At the r2SCAN+rVV10 level, a neutral S vacancy (site 1 of 4) in 6R-TaS2 in R3m (24-atom cell) shows a mean density of states in a window of roughly ±0.4 eV centred on E_F of 0.469 states/eV per atom.
According to r²SCAN, a neutral aluminum monovacancy (site 2 of 6) in TaNbMo₂Al₁₂ in Pmmm (32-atom host supercell) has a mean density of states in a window of roughly ±0.4 eV centred on E_F of 0.275 states/eV per atom.
According to r²SCAN, Bi2O2Te in I4/mmm has a mean density of states in a window of roughly ±0.4 eV centred on E_F of 0.033 states/eV per atom.
At the WC level, MoNiAl₄ in I4/mmm (remark: doubtful) shows a mean density of states in a window of roughly ±0.4 eV centred on E_F of 0.359 states/eV per atom.
At the GGA-PBEsol level, tantalum-site hafnium in ZrTaC₂ in R3̄m (on 1 of 7 sublattice sites) shows a mean density of states in a window of roughly ±0.4 eV centred on E_F of 0.266 states/eV per atom.
At the GGA-PBE level, a nanosheet of NbWS₄ shows a mean density of states in a window of roughly ±0.4 eV centred on E_F of 0.433 states/eV per atom.
At the RPBE level, rutile ruthenia shows a mean density of states in a window of roughly ±0.4 eV centred on E_F of 0.648 states/eV per atom.
At the GGA-PBE level, Co₃AlFe₂ in P3̄m1 shows a mean density of states in a window of roughly ±0.4 eV centred on E_F of 0.496 states/eV per atom, a degree of spin polarisation around E_F of -20.33 %, a largest local spin magnetic moment μ_spin of 2.782 μB, a polarization-averaged intraband plasma energy of 5.219 eV, a Drude plasma frequency for light polarized in the basal plane of 5.504 eV and an intraband plasma frequency ω_p (E ∥ c) of 4.594 eV.